First-principles data

Crystal & Symmetry & Case & Method & Elastic dipole P at charge -1, Fermi level at the valence band maximum, with Pij = P δij (positive for expansion of the host) [eV] \\
\hline
zinc-blende GaAs & F-43m & Si on As's site, in its lowest form at each charge & HSE & -0.3 \\